{"formula": "NaCl-type sodium bromide", "xc": "DFT (PBEsol)", "theoretical smallest direct gap [eV]": 4.081, "measured": "band gap = 7.4 eV"}